Relaxed structures from a DFT study of the reaction Si2H6* → 2 SiH3* on Si-terminated NiSi2(111) precovered with 7.8 CO per nm²

They can include metastable forms and reference structures, such as a clean host or a free molecule. Learned potentials proposed many of the starting structures, and made any amorphous part.

A slab (C9Ni36O9Si72), relaxed in rev-vdW-DF2 with the first 54 atoms held:
126
Lattice="11.5344 0 0 -5.7672 9.9891 0 0 0 27.5" pbc="T T F"
Si 0 2.22 6
Si 3.845 2.22 6
Si 7.69 2.22 6
Si -1.922 5.55 6
Si 1.922 5.55 6
Si 5.767 5.55 6
Si -3.845 8.879 6
Si 0 8.879 6
Si 3.845 8.879 6
Ni 1.922 1.11 6.785
Ni 5.767 1.11 6.785
Ni 9.612 1.11 6.785
Ni 0 4.44 6.785
Ni 3.845 4.44 6.785
Ni 7.69 4.44 6.785
Ni -1.922 7.769 6.785
Ni 1.922 7.769 6.785
Ni 5.767 7.769 6.785
Si 0 0 7.57
Si 3.845 0 7.57
Si 7.69 0 7.57
Si -1.922 3.33 7.57
Si 1.922 3.33 7.57
Si 5.767 3.33 7.57
Si -3.845 6.659 7.57
Si 0 6.659 7.57
Si 3.845 6.659 7.57
Si 1.922 1.11 9.139
Si 5.767 1.11 9.139
Si 9.612 1.11 9.139
Si 0 4.44 9.139
Si 3.845 4.44 9.139
Si 7.69 4.44 9.139
Si -1.922 7.769 9.139
Si 1.922 7.769 9.139
Si 5.767 7.769 9.139
Ni 0 0 9.924
Ni 3.845 0 9.924
Ni 7.69 0 9.924
Ni -1.922 3.33 9.924
Ni 1.922 3.33 9.924
Ni 5.767 3.33 9.924
Ni -3.845 6.659 9.924
Ni 0 6.659 9.924
Ni 3.845 6.659 9.924
Si 0 2.22 10.709
Si 3.845 2.22 10.709
Si 7.69 2.22 10.709
Si -1.922 5.55 10.709
Si 1.922 5.55 10.709
Si 5.767 5.55 10.709
Si -3.845 8.879 10.709
Si 0 8.879 10.709
Si 3.845 8.879 10.709
Si -1.893 3.314 12.277
Si 1.924 3.3 12.285
Si 5.789 3.277 12.298
Si -3.822 6.624 12.272
Si 3.881 6.627 12.278
Si 0.027 6.654 12.273
Si -1.914 9.966 12.282
Si 1.962 9.986 12.284
Si 5.78 9.964 12.27
Ni 1.947 5.533 13.039
Ni 5.803 5.49 13.035
Ni -3.846 8.841 13.046
Ni 3.879 8.848 13.045
Ni 0.031 8.88 13.044
Ni 0.001 2.17 13.112
Ni 3.83 2.184 13.091
Ni 7.741 2.211 13.108
Ni -1.887 5.542 13.058
Si 5.792 1.1 13.847
Si 0.031 4.416 13.823
Si 3.864 4.422 13.844
Si 5.785 7.699 13.839
Si -1.895 7.771 13.804
Si 1.948 7.757 13.8
Si 1.911 1.046 13.912
Si 7.739 4.436 13.912
Si 9.625 1.056 13.951
Si 3.763 2.174 15.431
Si 5.808 5.404 15.415
Si -1.83 5.615 15.422
Si 1.934 5.593 15.393
Si -3.847 8.835 15.422
Si 3.895 8.835 15.423
Si 0.046 8.854 15.413
Si 0.008 2.233 15.462
Si 7.726 2.257 15.481
Ni 5.774 1.121 16.142
Ni 0.068 4.445 16.146
Ni 5.786 7.63 16.138
Ni -1.882 7.818 16.103
Ni 1.972 7.773 16.102
Ni 3.852 4.383 16.164
Ni 7.806 4.462 16.319
Ni 1.875 1.026 16.351
Ni 9.638 1.03 16.39
Si -1.797 3.442 16.938
Si 3.85 6.596 16.892
Si -3.774 6.687 16.874
Si 5.773 9.811 16.916
Si 1.884 9.943 16.887
Si -1.866 9.973 16.899
Si 1.948 3.468 16.977
Si 0.041 6.677 16.998
Si 5.43 3.108 17.219
C 1.762 1.958 18.119
C 9.663 1.966 18.144
C 6.985 4.01 18.055
C 3.599 6.691 18.709
C -3.459 6.946 18.67
C 5.756 9.307 18.707
C 1.692 9.622 18.692
C -1.793 9.866 18.738
C 4.58 2.636 18.902
O 1.507 1.652 19.241
O 7.247 4.144 19.207
O 9.625 1.689 19.296
O -3.309 7.109 19.803
O 5.646 8.989 19.809
O 1.609 9.408 19.824
O 3.487 6.775 19.857
O -1.813 9.661 19.876
O 4.624 2.746 20.053
